Computed values

CoCu4 (C2/m), Ni at the Cu position (next to 2 Co and 10 Cu), Ni doping level: 4.17%; GGA-PBEsol; average DOS within approximately ±0.4 eV of the Fermi level 0.733 states/eV per atom; spin polarisation of the electronic states near the Fermi level -50.97 %; total spin magnetic moment of the cell 8.373 μ_B; maximum spin magnetic moment on a single atom 1.394 μ_B